Compound & Space group & System & Functional & Result \\
\hline
alpha-quartz silicon(IV) oxide & - & O interstitial paired with an O interstitial, charge -1, spin 1/2, about C1 symmetry, nucleus: O with 2 Si at 1.61 to 1.64 Å, 2.42 Å from the atom with the most spin & DFT-HSE06 & isotropic ¹⁷O hyperfine coupling a -1.34 MHz; axial ¹⁷O hyperfine coupling b (A∥ = a + 2b) -4.10 MHz; quadrupole coupling eQVzz/h of ¹⁷O -5.64 MHz; field-gradient asymmetry η 0.09; net spin on the atom (in its Voronoi cell) 0.019 electrons; net p spin on the atom (in its PAW sphere) 0.017 electrons \\
monoclinic HfO2 & P21/c & Mg on Hf's site next to a vacancy of O, charge -1, spin 1/2, on the O site with 3 Hf at a mean 2.08 Å, about C1 symmetry, nucleus: O with 2 Hf at 1.98 to 2.07 Å and 1 Mg at 2.03 Å, 3.94 Å from the atom with the most spin & DD-PBE0 on HSE06 geometries & isotropic ¹⁷O hyperfine coupling a -8.77 MHz; axial ¹⁷O hyperfine coupling b (A∥ = a + 2b) -1.10 MHz; quadrupole coupling eQVzz/h of ¹⁷O 0.60 MHz; net spin on the atom (in its Voronoi cell) 0.020 electrons \\